Relaxed structures from a DFT study of these cases:
- tetrakis(dimethylamido)hafnium adsorbed on a full inhibitor layer of aniline (bound by aniline → C6H6N* + H*; 1.4 per nm²) on dried amorphous SiO2, with strained, exposed Si and 1.4 free OH per nm²
- the reaction O-H* + Hf(NMe2)4 → O-Hf(NMe2)3* + HNMe2 (Hf(NMe2)4 = tetrakis(dimethylamido)hafnium) at a full inhibitor layer of aniline (bound by aniline → C6H6N* + H*; 1.4 per nm²) on dried amorphous SiO2, with strained, exposed Si and 1.4 free OH per nm²
- the reaction [C6H5N]H* + Hf(NMe2)4 → [C6H5N]Hf(NMe2)3* + HNMe2 (Hf(NMe2)4 = tetrakis(dimethylamido)hafnium) at a full inhibitor layer of aniline (bound by aniline → C6H6N* + H*; 1.4 per nm²) on dried amorphous SiO2, with strained, exposed Si and 1.4 free OH per nm²
- tetrakis(dimethylamido)hafnium adsorbed on a full inhibitor layer of aniline (bound by aniline → C6H6N* + H*; 1.4 per nm²), less one molecule per cell, on dried amorphous SiO2, with strained, exposed Si and 1.4 free OH per nm²
- the reaction O-H* + Hf(NMe2)4 → O-Hf(NMe2)3* + HNMe2 (Hf(NMe2)4 = tetrakis(dimethylamido)hafnium) at a full inhibitor layer of aniline (bound by aniline → C6H6N* + H*; 1.4 per nm²), less one molecule per cell, on dried amorphous SiO2, with strained, exposed Si and 1.4 free OH per nm²
- the reaction [C6H5N]H* + Hf(NMe2)4 → [C6H5N]Hf(NMe2)3* + HNMe2 (Hf(NMe2)4 = tetrakis(dimethylamido)hafnium) at a full inhibitor layer of aniline (bound by aniline → C6H6N* + H*; 1.4 per nm²), less one molecule per cell, on dried amorphous SiO2, with strained, exposed Si and 1.4 free OH per nm²

They can include metastable forms and reference structures, such as a clean host or a free molecule. Learned potentials proposed many of the starting structures, and made any amorphous part.

A slab (C20H46HfN6O58Si29), relaxed in r2SCAN+rVV10 with the first 34 atoms held:
160
Lattice="12.0481 0 0 -0.1842 12.0409 0 0 0 30" pbc="T T F"
H 6.495 8.504 6
H 1.397 2.37 6.221
H 5.891 4.253 6.189
H 11.44 11.547 6.236
O 0.269 11.591 6.618
O 0.771 2.226 6.933
O 8.161 3.645 7.092
H 10.633 4.226 7.212
Si 6.606 3.958 7.436
Si 6.571 8.685 7.449
Si 0.771 0.764 7.654
O 7.192 10.182 7.744
H 2.94 4.14 7.884
Si 9.444 3.98 8.027
O 5.941 2.668 8.148
O 7.549 7.546 8.092
O 5.076 8.57 8.086
O 2.237 0.405 8.21
O 6.488 5.182 8.481
O 9.145 0.083 8.704
O 11.695 0.874 8.784
O 9.067 5.368 8.81
O 3.884 10.753 8.875
O 9.703 2.679 8.951
Si 7.654 6.183 8.968
Si 7.948 10.878 9.001
Si 3.326 0.06 9.346
Si 10.2 1.178 9.301
Si 4.285 9.267 9.312
O 8.806 9.659 9.647
O 2.968 8.441 9.835
O 6.863 11.426 10.101
O 5.329 9.28 10.562
O 2.308 11.819 10.685
Si 3.004 4.299 9.323
O 3.027 5.894 9.455
O 4.473 1.162 9.665
Si 5.354 2.522 9.658
O 4.361 3.739 9.989
O 1.781 3.599 10.128
O 7.348 6.413 10.548
Si 2.846 7.021 10.565
O 6.537 2.685 10.76
O 10.359 1.107 10.901
O 1.387 6.784 11.237
Si 9.212 9.478 11.211
O 10.695 10.016 11.485
O 11.734 3.288 11.569
O 4.106 7.042 11.598
Si 1.303 3.318 11.652
O 9.026 7.964 11.705
Si 7.131 11.486 11.726
O 9.05 3.195 11.791
O 7.949 0.893 11.934
Si 10.457 2.368 11.918
Si 4.961 8.405 11.915
Si 7.602 2.457 11.952
Si 7.682 7.091 11.981
Si 1.996 0.3 12.118
O 8.221 10.377 12.104
O 1.964 1.93 12.201
O 0.314 11.821 12.315
O 6.399 7.973 12.475
O 1.731 4.579 12.611
Si 1.167 6.111 12.697
Si 11.452 10.589 12.787
O 4.005 9.283 12.876
O 5.993 11.296 12.876
O 7.988 6.088 13.212
O 11.704 6.09 13.295
O 0.268 9.33 13.306
O 2.714 11.621 13.252
O 10.733 1.815 13.406
O 7.051 2.752 13.446
O 1.936 7.167 13.679
O 10.496 11.231 13.943
Si 3.343 10.296 13.952
H 5.447 5.678 14.221
Si 1.143 8.441 14.338
Si 10.23 0.678 14.444
Si 5.949 11.328 14.532
O 8.633 0.801 14.56
Si 8.277 6.654 14.735
H 1.047 0.493 14.81
Si 7.406 1.852 14.771
H 3.091 5.313 14.844
Si 11.413 6.33 14.9
O 7.937 8.18 14.902
O 2.268 9.475 14.869
O 4.477 10.815 14.948
O 6.178 0.829 15.042
H 7.369 9.431 15.001
O 9.84 6.357 15.133
C 5.179 5.483 15.255
O 7.033 10.41 15.333
O 0.081 7.745 15.36
C 3.853 5.273 15.609
H 3.295 0.949 15.706
H 11.915 4.266 15.688
C 1.155 0.956 15.784
H 7.734 3.807 15.783
O 0.09 5.194 15.804
N 7.534 5.565 15.894
N 10.782 1.058 16.016
O 7.77 2.84 15.98
H 4.479 8.501 16.015
C 6.174 5.417 16.231
C 2.421 1.205 16.295
H 8.705 8.818 16.311
C 0.012 1.297 16.515
H 10.045 1.405 16.616
H 6.104 8.172 16.584
H 8.113 5.53 16.726
H 9.975 10.827 16.726
C 3.494 5.001 16.923
C 5.097 8.461 16.92
H 10.936 9.372 17.035
H 2.454 4.842 17.176
N 8.84 9.137 17.292
C 10.068 9.949 17.365
H 3.122 10.327 17.383
C 2.573 1.788 17.548
C 5.818 5.115 17.549
H 4.717 7.646 17.549
N 5.128 9.72 17.63
H 5.336 0.446 17.715
H 6.142 2.005 17.669
H 9.776 7.284 17.722
C 0.173 1.893 17.773
Hf 6.996 10.405 17.774
H 3.561 2 17.934
C 4.488 4.916 17.891
N 7.415 0.355 18.051
H 8.602 2.09 18.13
H 8.03 7.366 18.095
C 8.971 7.918 18.109
C 6.133 1.035 18.181
C 3.847 10.097 18.175
C 1.443 2.128 18.28
H 11.343 2.174 18.345
H 6.594 5.036 18.306
H 10.236 10.272 18.395
H 9.435 0.583 18.576
C 8.485 1.123 18.64
H 3.428 9.282 18.784
H 3.94 10.977 18.815
H 4.231 4.693 18.921
H 9.187 8.191 19.14
H 5.864 1.201 19.237
H 1.546 2.593 19.254
H 8.299 1.336 19.705
H 5.691 8.352 19.708
N 7.199 9.814 19.734
H 8.775 11.136 20.196
C 6.472 8.733 20.366
H 7.135 7.891 20.631
C 8.2 10.325 20.645
H 8.916 9.545 20.958
H 6 9.063 21.304
H 7.745 10.716 21.568

A slab (C20H46HfN6O58Si29), relaxed in r2SCAN+rVV10 with the first 34 atoms held:
160
Lattice="12.0481 0 0 -0.1842 12.0409 0 0 0 30" pbc="T T F"
H 6.495 8.504 6
H 1.397 2.37 6.221
H 5.891 4.253 6.189
H 11.44 11.547 6.236
O 0.269 11.591 6.618
O 0.771 2.226 6.933
O 8.161 3.645 7.092
H 10.633 4.226 7.212
Si 6.606 3.958 7.436
Si 6.571 8.685 7.449
Si 0.771 0.764 7.654
O 7.192 10.182 7.744
H 2.94 4.14 7.884
Si 9.444 3.98 8.027
O 5.941 2.668 8.148
O 7.549 7.546 8.092
O 5.076 8.57 8.086
O 2.237 0.405 8.21
O 6.488 5.182 8.481
O 9.145 0.083 8.704
O 11.695 0.874 8.784
O 9.067 5.368 8.81
O 3.884 10.753 8.875
O 9.703 2.679 8.951
Si 7.654 6.183 8.968
Si 7.948 10.878 9.001
Si 3.326 0.06 9.346
Si 10.2 1.178 9.301
Si 4.285 9.267 9.312
O 8.806 9.659 9.647
O 2.968 8.441 9.835
O 6.863 11.426 10.101
O 5.329 9.28 10.562
O 2.308 11.819 10.685
Si 3.031 4.292 9.318
O 3.085 5.889 9.421
O 4.475 1.157 9.66
Si 5.364 2.509 9.66
O 4.383 3.733 9.999
O 1.806 3.587 10.115
O 7.338 6.406 10.548
Si 2.866 7.006 10.533
O 6.546 2.632 10.769
O 10.362 1.11 10.904
O 1.391 6.732 11.152
Si 9.151 9.494 11.237
Si 1.332 3.302 11.64
O 11.762 3.269 11.56
O 4.116 7.031 11.579
O 10.606 10.078 11.557
O 9.056 3.211 11.732
O 9.001 7.968 11.711
Si 7.074 11.521 11.712
Si 10.459 2.387 11.902
Si 4.962 8.392 11.917
O 7.981 0.883 12.003
Si 7.628 2.456 11.956
Si 7.675 7.071 11.982
Si 1.991 0.273 12.128
O 8.09 10.345 12.117
O 1.987 1.911 12.196
O 0.293 11.836 12.347
O 6.397 7.951 12.505
O 1.768 4.571 12.581
Si 1.17 6.098 12.628
O 5.814 11.457 12.734
O 4.013 9.261 12.887
Si 11.38 10.65 12.851
O 7.991 6.045 13.197
O 11.704 6.032 13.204
O 2.696 11.573 13.258
O 10.662 1.9 13.425
O 7.114 2.824 13.446
O 0.16 9.385 13.408
O 1.893 7.213 13.571
Si 3.324 10.249 13.972
O 10.396 11.341 13.96
H 5.604 4.858 14.218
Si 1.089 8.424 14.326
H 0.93 1.332 14.414
Si 5.841 11.446 14.392
Si 10.211 0.798 14.516
H 3.161 4.981 14.561
O 8.614 0.916 14.744
Si 8.404 6.506 14.716
H 7.63 8.691 14.747
Si 7.341 1.958 14.821
Si 11.477 6.184 14.832
O 8.409 8.12 14.829
H 7.935 10.816 14.79
O 2.244 9.426 14.87
O 7.041 10.481 14.922
O 4.487 10.781 14.946
O 6.101 0.918 14.952
H 3.185 2.118 15.012
C 5.196 5.348 15.096
O 9.907 6.052 15.09
C 3.824 5.424 15.293
O 0.066 7.625 15.31
C 1.137 1.653 15.426
H 0.133 4.127 15.56
O 0.274 5.076 15.645
C 2.407 2.101 15.767
H 7.53 3.915 15.942
N 7.469 5.694 15.92
N 10.883 1.171 16.036
O 7.504 2.931 16.073
C 6.06 5.863 16.062
C 0.113 1.613 16.377
C 3.299 6.024 16.432
H 11.143 9.758 16.417
H 2.228 6.047 16.583
H 10.218 1.229 16.794
H 7.938 5.858 16.825
C 2.68 2.528 17.06
H 7.722 9.117 17.135
H 9.615 10.257 17.143
C 5.538 6.473 17.202
H 3.666 2.891 17.319
H 9.798 4.355 17.4
C 4.163 6.552 17.381
C 10.64 9.954 17.373
H 6.027 9.176 17.593
C 0.393 2.043 17.679
H 0.562 8.136 17.741
H 11.149 10.813 17.839
H 10.901 5.651 17.87
H 6.214 6.88 17.948
C 7.039 9.434 17.933
C 1.663 2.496 18.009
H 7.096 10.531 17.997
C 10.085 5.021 18.229
N 10.655 8.795 18.237
H 3.768 7.027 18.272
H 11.655 2.023 18.427
H 7.453 4.344 18.477
C -0.034 8.435 18.612
N 8.972 5.826 18.702
H 1.857 2.831 19.021
H 10.483 4.381 19.033
H 0.483 9.274 19.1
C 7.914 4.985 19.242
Hf 9.16 7.815 19.218
N 7.379 8.79 19.188
H -0.034 7.596 19.318
H 7.122 5.593 19.688
H 8.303 4.316 20.024
H 5.424 8.699 19.982
C 6.426 9.079 20.234
H 6.323 10.161 20.404
H 9.908 9.783 21.124
N 9.7 7.688 21.166
H 6.739 8.617 21.172
H 9.652 5.626 21.512
C 10.073 8.937 21.802
C 9.927 6.55 22.023
H 11.134 8.95 22.093
H 10.983 6.47 22.322
H 9.477 9.124 22.707
H 9.335 6.613 22.948

A slab (C20H46HfN6O58Si29), relaxed in r2SCAN+rVV10 with the first 34 atoms held:
160
Lattice="12.0481 0 0 -0.1842 12.0409 0 0 0 30" pbc="T T F"
H 6.495 8.504 6
H 1.397 2.37 6.221
H 5.891 4.253 6.189
H 11.44 11.547 6.235
O 0.269 11.591 6.618
O 0.771 2.226 6.933
O 8.161 3.645 7.092
H 10.633 4.226 7.212
Si 6.606 3.958 7.436
Si 6.571 8.685 7.449
Si 0.771 0.764 7.654
O 7.192 10.182 7.744
H 2.94 4.14 7.884
Si 9.444 3.98 8.027
O 5.941 2.668 8.148
O 7.549 7.546 8.092
O 5.076 8.57 8.086
O 2.237 0.405 8.21
O 6.488 5.182 8.481
O 9.145 0.083 8.704
O 11.695 0.874 8.784
O 9.067 5.368 8.81
O 3.884 10.753 8.875
O 9.703 2.679 8.951
Si 7.654 6.183 8.968
Si 7.948 10.878 9.001
Si 3.326 0.06 9.346
Si 10.2 1.178 9.301
Si 4.285 9.267 9.312
O 8.806 9.659 9.647
O 2.968 8.441 9.835
O 6.863 11.426 10.101
O 5.329 9.28 10.562
O 2.308 11.819 10.685
Si 2.971 4.276 9.336
O 2.867 5.862 9.53
O 4.457 1.175 9.655
Si 5.342 2.527 9.655
O 4.364 3.765 9.978
O 1.79 3.482 10.122
O 7.261 6.417 10.516
Si 2.84 7.036 10.609
O 6.508 2.627 10.781
O 10.338 1.103 10.914
Si 9.208 9.463 11.229
O 1.44 6.923 11.412
O 11.668 3.312 11.513
O 4.178 6.993 11.543
Si 1.237 3.288 11.636
O 8.994 7.922 11.636
O 10.678 9.924 11.689
Si 7.091 11.467 11.717
O 8.984 3.174 11.804
Si 10.41 2.388 11.914
Si 7.639 7.088 11.923
Si 4.976 8.382 11.887
Si 7.546 2.428 12.003
O 7.911 0.859 12.065
O 8.17 10.342 12.096
Si 1.995 0.224 12.152
O 1.773 1.853 12.226
O 6.415 8.003 12.503
O 1.684 4.574 12.559
O 0.456 11.495 12.552
O 5.851 11.264 12.735
Si 1.087 6.106 12.768
O 3.963 9.23 12.776
O 11.543 5.943 13.095
O 7.888 6.009 13.096
Si 11.345 10.498 13.062
O 2.925 11.722 13.189
O 10.717 1.917 13.433
O 6.964 2.791 13.472
H 5.583 5.368 13.792
Si 3.308 10.264 13.827
O 1.649 7.054 13.971
O 11.746 9.212 13.985
O 10.315 11.398 13.954
H 3.532 4.065 14.153
Si 5.877 11.26 14.39
Si 10.182 0.84 14.531
H 9.744 8.293 14.506
O 2.057 9.535 14.457
H 1.061 1.151 14.59
Si 8.356 6.495 14.577
O 8.803 8.071 14.564
H 7.518 9.672 14.588
Si 11.196 5.769 14.694
O 8.632 1.135 14.816
Si 7.212 1.912 14.838
C 5.225 5.196 14.798
Si 0.913 8.342 14.767
O 6.087 0.748 14.921
O 9.618 5.544 14.947
O 4.484 10.603 14.893
H 11.819 3.636 14.995
C 4.07 4.454 15.009
O 7.145 10.47 14.989
O 0.005 4.525 15.286
H 3.369 1.002 15.442
O 11.634 7.171 15.406
C 1.24 1.051 15.654
N 7.099 6.469 15.724
C 5.935 5.714 15.889
C 2.539 0.981 16.138
N 10.894 1.139 16.061
O 7.219 2.848 16.147
H 9.176 10.174 16.213
H 6.542 3.526 16.257
C 3.588 4.223 16.294
H 2.68 3.655 16.442
H 3.188 7.485 16.39
H 10.918 9.99 16.387
C 0.152 1.039 16.533
H 1.844 6.357 16.536
H 7.333 7 16.554
N 1.264 8.413 16.586
H 2.798 9.888 16.734
H 10.213 1.295 16.791
C 2.226 7.318 16.887
C 9.968 9.96 16.939
H 1.151 10.505 16.903
C 1.81 9.669 17.139
C 5.454 5.468 17.183
C 4.291 4.732 17.379
C 2.782 0.907 17.505
H 9.62 4.291 17.505
Hf 11.46 7.576 17.634
N 9.774 8.681 17.598
H -0.05 3.708 17.676
H 7.674 8.838 17.732
H 9.995 10.789 17.664
H 3.8 0.86 17.874
C 0.403 0.963 17.909
N 11.179 5.617 18.044
H 6.008 5.851 18.034
H 9.092 5.9 17.966
H 2.401 7.278 17.966
H 1.118 4.931 18.159
C 9.824 5.12 18.197
H 1.878 9.571 18.222
C 0.097 4.579 18.324
C 1.705 0.903 18.385
H 3.94 4.551 18.389
C 8.556 8.667 18.37
H 11.615 0.961 18.602
H 8.434 7.717 18.895
H 8.552 9.464 19.129
H 9.631 4.769 19.221
H 11.379 10.147 19.312
H 0.024 4.237 19.369
H 1.875 0.847 19.454
N 0.125 8.203 19.465
H 1.08 6.406 19.996
C -0.076 9.534 19.995
H 0.876 10.064 20.164
C 0.951 7.426 20.361
H 1.954 7.869 20.491
H 11.449 9.505 20.963
H 0.504 7.36 21.366

A slab (C20H46HfN6O58Si29), relaxed in r2SCAN+rVV10 with the first 34 atoms held:
160
Lattice="12.0481 0 0 -0.1842 12.0409 0 0 0 30" pbc="T T F"
H 6.495 8.504 6
H 1.397 2.37 6.221
H 5.891 4.253 6.189
H 11.44 11.547 6.235
O 0.269 11.591 6.618
O 0.771 2.226 6.933
O 8.161 3.645 7.092
H 10.633 4.226 7.212
Si 6.606 3.958 7.436
Si 6.571 8.685 7.449
Si 0.771 0.764 7.654
O 7.192 10.182 7.744
H 2.94 4.14 7.884
Si 9.444 3.98 8.027
O 5.941 2.668 8.148
O 7.549 7.546 8.092
O 5.076 8.57 8.086
O 2.237 0.405 8.21
O 6.488 5.182 8.481
O 9.145 0.083 8.704
O 11.695 0.874 8.784
O 9.067 5.368 8.81
O 3.884 10.753 8.875
O 9.703 2.679 8.951
Si 7.654 6.183 8.968
Si 7.948 10.878 9.001
Si 3.326 0.06 9.346
Si 10.2 1.178 9.301
Si 4.285 9.267 9.312
O 8.806 9.659 9.647
O 2.968 8.441 9.835
O 6.863 11.426 10.101
O 5.329 9.28 10.562
O 2.308 11.819 10.685
Si 2.971 4.278 9.336
O 2.868 5.864 9.53
O 4.457 1.175 9.656
Si 5.341 2.528 9.655
O 4.364 3.766 9.979
O 1.79 3.483 10.121
O 7.26 6.419 10.516
Si 2.839 7.037 10.612
O 6.507 2.628 10.782
O 10.337 1.104 10.914
Si 9.208 9.464 11.23
O 1.438 6.925 11.413
O 11.667 3.316 11.503
O 4.176 6.995 11.547
Si 1.236 3.29 11.634
O 8.994 7.923 11.639
O 10.678 9.926 11.691
Si 7.092 11.47 11.718
O 8.982 3.18 11.797
Si 10.409 2.393 11.909
Si 7.639 7.088 11.924
Si 4.976 8.384 11.889
Si 7.547 2.432 12.003
O 7.912 0.862 12.065
O 8.171 10.344 12.098
Si 1.995 0.226 12.152
O 1.772 1.855 12.225
O 6.416 8.003 12.505
O 1.685 4.576 12.557
O 0.456 11.497 12.552
O 5.852 11.268 12.737
Si 1.084 6.105 12.77
O 3.967 9.235 12.778
O 11.541 5.943 13.1
O 7.886 6.005 13.094
Si 11.345 10.5 13.065
O 2.925 11.725 13.191
O 10.716 1.923 13.427
O 6.968 2.794 13.474
H 5.56 5.362 13.796
Si 3.309 10.267 13.83
O 1.646 7.053 13.974
O 11.747 9.216 13.987
O 10.321 11.404 13.961
H 3.506 4.066 14.169
Si 5.879 11.263 14.392
Si 10.187 0.85 14.528
H 9.735 8.287 14.531
O 2.061 9.534 14.459
H 1.079 1.199 14.597
Si 8.348 6.489 14.579
O 8.793 8.066 14.572
H 7.517 9.67 14.592
Si 11.191 5.769 14.698
O 8.636 1.137 14.819
Si 7.216 1.915 14.839
C 5.208 5.19 14.804
Si 0.913 8.343 14.769
O 6.09 0.752 14.924
O 9.612 5.54 14.949
O 4.484 10.609 14.897
C 4.051 4.453 15.021
O 7.145 10.47 14.992
H 11.751 3.632 15.111
O 0.004 4.529 15.292
O 11.626 7.175 15.407
H 3.381 1.016 15.46
C 1.251 1.073 15.66
N 7.088 6.461 15.722
C 5.925 5.707 15.891
N 10.903 1.172 16.054
O 7.226 2.851 16.148
C 2.547 0.986 16.151
H 9.23 10.205 16.175
H 6.545 3.524 16.265
C 3.575 4.225 16.308
H 3.172 7.461 16.385
H 10.964 10.03 16.426
C 0.158 1.053 16.532
H 2.663 3.662 16.46
H 7.318 7.001 16.547
H 1.817 6.351 16.556
N 1.261 8.414 16.587
H 2.818 9.863 16.745
H 10.219 1.313 16.785
C 2.212 7.311 16.892
C 9.99 9.993 16.934
H 1.18 10.511 16.876
C 1.818 9.667 17.135
C 5.448 5.463 17.188
C 4.283 4.734 17.39
C 2.781 0.887 17.517
H 9.593 4.304 17.522
Hf 11.446 7.591 17.635
N 9.772 8.712 17.581
H 7.67 8.882 17.632
H 11.958 3.716 17.704
H 9.981 10.82 17.662
H 3.796 0.828 17.892
C 0.4 0.952 17.908
H 6.008 5.845 18.036
H 9.063 5.915 17.971
H 2.396 7.281 17.97
N 11.151 5.634 18.053
H 1.088 4.938 18.164
C 9.796 5.139 18.208
H 1.864 9.581 18.22
C 0.066 4.595 18.34
C 8.524 8.693 18.302
C 1.699 0.877 18.39
H 3.935 4.555 18.402
H 11.608 0.943 18.596
H 8.374 7.737 18.808
H 8.494 9.478 19.074
H 9.602 4.795 19.235
H 11.341 10.157 19.33
H -0.002 4.265 19.389
H 1.862 0.801 19.46
N 0.11 8.222 19.463
H 1.083 6.43 19.982
C -0.096 9.549 20
H 0.853 10.09 20.156
C 0.948 7.449 20.351
H 1.949 7.897 20.475
H 11.447 9.511 20.978
H 0.51 7.377 21.359

A slab (C12H22N2O58Si29), relaxed in r2SCAN+rVV10 with the first 34 atoms held:
123
Lattice="12.0481 0 0 -0.1842 12.0409 0 0 0 27.5" pbc="T T F"
H 6.495 8.504 6
H 1.397 2.37 6.221
H 5.891 4.253 6.189
H 11.44 11.547 6.235
O 0.269 11.591 6.618
O 0.771 2.226 6.933
O 8.161 3.645 7.092
H 10.633 4.226 7.212
Si 6.606 3.958 7.436
Si 6.571 8.685 7.449
Si 0.771 0.764 7.654
O 7.192 10.182 7.743
H 2.94 4.14 7.884
Si 9.444 3.98 8.027
O 5.941 2.668 8.148
O 7.549 7.546 8.092
O 5.076 8.57 8.086
O 2.237 0.405 8.21
O 6.488 5.182 8.481
O 9.145 0.083 8.704
O 11.695 0.874 8.784
O 9.067 5.368 8.81
O 3.884 10.753 8.875
O 9.703 2.679 8.951
Si 7.654 6.183 8.968
Si 7.948 10.878 9
Si 3.326 0.06 9.347
Si 10.2 1.178 9.301
Si 4.285 9.267 9.312
O 8.806 9.659 9.647
O 2.968 8.441 9.835
O 6.863 11.426 10.101
O 5.329 9.28 10.562
O 2.308 11.819 10.685
Si 3.023 4.291 9.327
O 3.022 5.887 9.456
O 4.469 1.163 9.66
Si 5.364 2.51 9.659
O 4.39 3.744 9.994
O 1.815 3.568 10.133
O 7.344 6.387 10.553
Si 2.854 7.016 10.568
O 6.558 2.613 10.756
O 10.358 1.098 10.905
Si 9.205 9.506 11.212
O 1.402 6.76 11.258
O 10.662 10.079 11.54
O 11.759 3.258 11.559
O 4.139 7.025 11.571
O 9.059 7.965 11.617
Si 1.328 3.293 11.655
Si 7.092 11.482 11.718
O 9.054 3.177 11.769
Si 10.466 2.363 11.921
Si 7.719 7.113 11.943
Si 4.978 8.39 11.917
O 7.964 0.855 12.04
Si 7.618 2.427 11.963
Si 2.024 0.266 12.145
O 8.145 10.333 12.102
O 1.989 1.905 12.217
O 0.342 11.8 12.401
O 6.435 7.972 12.479
O 1.752 4.555 12.614
Si 1.18 6.085 12.724
O 5.854 11.329 12.749
O 4.009 9.219 12.9
Si 11.385 10.646 12.87
O 8.135 6.199 13.218
O 2.774 11.57 13.237
O 10.721 1.861 13.429
O 7.056 2.811 13.428
O 11.726 6.005 13.357
O 0.078 9.342 13.487
O 1.897 7.198 13.677
O 10.361 11.331 13.942
H 4.173 3.836 13.985
H 6.347 4.952 13.973
Si 3.359 10.243 13.978
Si 1.084 8.429 14.389
Si 5.918 11.361 14.412
Si 10.218 0.792 14.539
H 0.974 1.669 14.478
O 8.846 8.479 14.529
H 9.758 8.773 14.615
H 7.661 9.845 14.628
C 4.382 4.592 14.735
C 5.62 5.223 14.721
Si 8.509 6.872 14.658
O 8.669 1.113 14.828
Si 7.292 1.965 14.818
O 6.113 0.859 14.909
O 2.232 9.466 14.867
Si 11.451 6.202 14.975
O 7.177 10.589 15.022
O 4.533 10.725 14.956
H 3.36 1.617 15.11
O 9.858 6.175 15.223
O 0.074 7.644 15.414
C 1.264 1.373 15.478
H 2.462 4.429 15.695
C 3.423 4.923 15.682
C 5.928 6.197 15.676
N 7.179 6.825 15.715
C 2.604 1.361 15.843
H 11.791 4.168 15.875
O 0.113 5.055 15.861
N 10.97 1.058 16.046
H 6.672 3.705 16.041
O 7.308 2.976 16.07
C 0.275 1.037 16.406
H 7.238 7.503 16.463
C 3.716 5.912 16.615
C 4.951 6.544 16.617
H 10.34 1.032 16.835
C 2.983 1.033 17.138
H 4.029 1.026 17.413
H 2.973 6.193 17.352
H 5.168 7.313 17.352
C 0.658 0.713 17.711
C 1.999 0.717 18.069
H 11.946 0.452 18.44
H 2.275 0.464 19.085

A slab (C12H22N2O58Si29), relaxed in r2SCAN+rVV10 with the first 34 atoms held:
123
Lattice="12.0481 0 0 -0.1842 12.0409 0 0 0 27.5" pbc="T T F"
H 6.495 8.504 6
H 1.397 2.37 6.221
H 5.891 4.253 6.189
H 11.44 11.547 6.235
O 0.269 11.591 6.618
O 0.771 2.226 6.933
O 8.161 3.645 7.092
H 10.633 4.226 7.212
Si 6.606 3.958 7.436
Si 6.571 8.685 7.449
Si 0.771 0.764 7.654
O 7.192 10.182 7.743
H 2.94 4.14 7.884
Si 9.444 3.98 8.027
O 5.941 2.668 8.148
O 7.549 7.546 8.092
O 5.076 8.57 8.086
O 2.237 0.405 8.21
O 6.488 5.182 8.481
O 9.145 0.083 8.704
O 11.695 0.874 8.784
O 9.067 5.368 8.81
O 3.884 10.753 8.875
O 9.703 2.679 8.951
Si 7.654 6.183 8.968
Si 7.948 10.878 9
Si 3.326 0.06 9.347
Si 10.2 1.178 9.301
Si 4.285 9.267 9.312
O 8.806 9.659 9.647
O 2.968 8.441 9.835
O 6.863 11.426 10.101
O 5.329 9.28 10.562
O 2.308 11.819 10.685
Si 3.029 4.289 9.321
O 3.063 5.887 9.434
O 4.474 1.159 9.661
Si 5.368 2.509 9.661
O 4.386 3.735 9.998
O 1.809 3.585 10.124
O 7.34 6.405 10.55
Si 2.86 7.01 10.544
O 6.559 2.631 10.759
O 10.357 1.105 10.904
O 1.393 6.749 11.19
Si 9.162 9.496 11.228
O 10.618 10.079 11.538
Si 1.33 3.301 11.648
O 11.76 3.27 11.56
O 4.117 7.031 11.581
O 9.018 7.967 11.7
Si 7.075 11.505 11.72
O 9.062 3.189 11.778
Si 10.472 2.367 11.921
Si 4.961 8.395 11.917
O 7.964 0.873 12.021
Si 7.621 2.446 11.967
Si 7.681 7.089 11.971
Si 1.995 0.281 12.126
O 8.1 10.332 12.109
O 1.986 1.914 12.203
O 0.303 11.829 12.342
O 6.4 7.954 12.502
O 1.769 4.569 12.593
Si 1.178 6.094 12.659
O 5.825 11.399 12.747
Si 11.382 10.651 12.838
O 4.005 9.251 12.89
O 8.019 6.078 13.202
O 2.709 11.581 13.249
O 11.719 6.018 13.267
O 10.731 1.853 13.423
O 7.065 2.831 13.438
O 0.157 9.374 13.388
O 1.889 7.207 13.616
Si 3.336 10.261 13.969
O 10.403 11.316 13.961
Si 1.09 8.446 14.331
H 5.529 4.743 14.401
Si 5.884 11.407 14.412
Si 10.216 0.775 14.519
H 1.077 0.627 14.676
O 8.649 1.036 14.746
Si 8.455 6.52 14.702
O 8.409 8.163 14.72
H 7.323 9.678 14.662
Si 7.32 1.968 14.816
H 3.099 4.985 14.797
Si 11.514 6.202 14.89
O 2.237 9.455 14.865
O 4.491 10.783 14.947
O 6.122 0.886 14.954
O 7.135 10.576 14.975
H 3.332 1.482 15.188
C 5.161 5.38 15.197
O 9.935 6.069 15.164
H 9.088 8.618 15.229
O 0.048 7.679 15.332
C 3.799 5.524 15.421
C 1.232 1.265 15.537
C 2.501 1.739 15.835
H 0.129 4.203 15.831
O 0.312 5.145 15.755
H 7.44 3.929 15.91
N 7.469 5.771 15.894
N 10.908 1.113 16.046
C 6.065 6.021 16.041
O 7.384 2.961 16.07
C 0.141 1.573 16.355
C 3.332 6.316 16.465
H 2.268 6.394 16.645
H 10.223 1.338 16.754
H 7.932 5.838 16.795
C 2.714 2.525 16.962
C 5.603 6.837 17.07
H 3.705 2.898 17.188
C 4.238 6.982 17.279
C 0.362 2.362 17.491
H 6.314 7.351 17.709
C 1.638 2.827 17.787
H 11.576 2.603 18.143
H 3.885 7.615 18.085
H 1.785 3.442 18.666
